HSE12s gives the (100) surface of MgAg2GeO4 (I-4) (12.5 Å film) a calculated energy gap of 1.97 eV.
HISS gives a slab model of the (100) surface of N1 O1 Sb1 Th2 (t ≈ 10 Å, outermost Th atoms replaced with Hf) a calculated energy gap of 0.00 eV.